Calculations on WMoTeSSe2 (Pm) with optB88-vdW (remark: doubtful: it includes the strain energy of another functional's geometry) yield an enthalpy of mixing ΔH_mix from the Pm end members WMoS2Se2 and WMoTe2Se2 of 13.91 meV/atom.